Computed values

Ni_Al in IrAl(110) (Al/Ir-terminated, site depth 2.2 Å) was studied in rev-vdW-DF2, where its perpendicular height of nickel measured from the outermost atoms of the clean surface equals -2.28 Å, its shift of Ni from its lattice site equals 0.04 Å, its Ni–Ir nearest-neighbour distance equals 2.50 Å, its Ni–Al nearest-neighbour distance equals 2.97 Å, its Ni Bader charge equals 0.21 e and its maximal displacement magnitude among host atoms equals 0.07 Å.
the IrSi(011) slab with one Ni atom substituted at the Ir site 3.5 Å below its Si-terminated surface (shortest axis b, longest axis c) was studied in rev-vdW-DF2, where its perpendicular height of nickel measured from the outermost atoms of the clean surface equals -3.48 Å, its shift of Ni from its lattice site equals 0.10 Å, its Ni–Si nearest-neighbour distance equals 2.35 Å, its Ni–Ir nearest-neighbour distance equals 2.76 Å, its Ni Bader charge equals -0.20 e and its maximal displacement magnitude among host atoms equals 0.13 Å.
Within rev-vdW-DF2, nickel substituting for a single rhodium atom 0.5 Å beneath the silicon-terminated (011) surface of RhSi in the MnP structure (shortest axis b, longest axis c) is found to have a perpendicular height of nickel measured from the outermost atoms of the clean surface of -0.63 Å, a shift of Ni from its lattice site of 0.11 Å, a Ni–Si nearest-neighbour distance of 2.30 Å, a Ni–Rh nearest-neighbour distance of 2.72 Å, a Ni Bader charge of -0.33 e and a maximal displacement magnitude among host atoms of 0.06 Å.
Within rev-vdW-DF2, substitutional Ni at a top-layer Si site of the Si-terminated NiSi2(111) surface (Ni moves off-site on relaxation) is found to have a perpendicular height of nickel measured from the outermost atoms of the clean surface of -2.17 Å, a shift of Ni from its lattice site of 2.17 Å, a Ni–Si nearest-neighbour distance of 2.42 Å, a distance d(Ni–Ni) to the nearest Ni of 2.66 Å, a Ni Bader charge of -0.14 e and a maximal displacement magnitude among host atoms of 0.16 Å.
Within rev-vdW-DF2, Ni in place of one Si atom 4.4 Å below the Si-terminated tetragonal WSi2(112) surface is found to have a perpendicular height of nickel measured from the outermost atoms of the clean surface of -4.36 Å, a shift of Ni from its lattice site of 0.07 Å, a Ni–Si nearest-neighbour distance of 2.49 Å, a Ni–W nearest-neighbour distance of 2.64 Å, a Ni Bader charge of -0.30 e and a maximal displacement magnitude among host atoms of 0.45 Å.